DFT results

Crystal  Theory  Remark  Thermodynamic threshold (T = 0 K) [eV]
process TiClBr3(g) + e⁻ → TiClBr2(g) + Br⁺(g) + 2e⁻  B2GP-PLYP-D3(BJ)//ωB97X-D3(BJ)  not checked against measurements  15.17